DFT results

crystal & symmetry & case & functional & remark & result & measured \\
\hline
Al3PAsSb & Cm & (010) surface, 4.1 Å film & r²SCAN & - & electron affinity 3.69 eV & - \\
WC-type TaC & P-6m2 & (11-20) surface, 4.5 Å film & LDA & - & density of states within about 0.2 eV of the Fermi level 0.566 states/eV per atom & - \\
TiTaAl4 & Amm2, no. 38 & substitutional zirconium impurity at the titanium site, Zr doping level: 25% & MS2 & - & density of states within about 0.4 eV of the Fermi level 0.408 states/eV per atom & - \\
Zn5S2Se2Te & I-4m2, no. 119 & (100) face, thickness t = 8.1 Å & GGA-PBE & - & ionization energy 5.27 eV & - \\
wurtzite InP & - & (10-10) face, thickness t = 7.3 Å & HSE06@PBE & - & ionization energy 5.60 eV & InP (phase not stated): ionisation energy = 5.69 eV (photothreshold) \\
SnGeSSe & Pm, no. 6 & atomically thin sheet, 1 ML & LDA & - & cleavage energy 0.59 J/m2 & - \\
MoSTe & - & atomically thin sheet & PBE0@PBE & doubtful & ionization energy 6.50 eV & - \\
ordered W0.6Mo0.4 & Fmmm, no. 69 & (010) face, thickness t = 4.4 Å & LDA & doubtful: it includes the strain energy of another functional's geometry & surface energy 3.52 J/m2 & - \\
KMgAs & P63mc & (11-20) surface, 4.5 Å film & GGA-PBEsol & - & mean distance to the nearest neighbour 2.697 Å; distance between the film's outermost nuclei 4.814 Å; shortest distance between two atoms 2.476 Å & - \\
InGa2PAs2 & P3m1 & Mg substituting for Ga (next to 1 As and 3 P), 1 in 8 & GGA-PBE & - & substitution energy -0.03 eV & - \\
HfZrSe4 & I-4m2 & (100) surface, 5.3 Å film & GGA-PBEsol & - & electron affinity 5.04 eV & - \\
TaMo3S8 & Imm2, no. 44 & - & GFN1-xTB (tight binding) & - & bulk modulus 56 GPa & - \\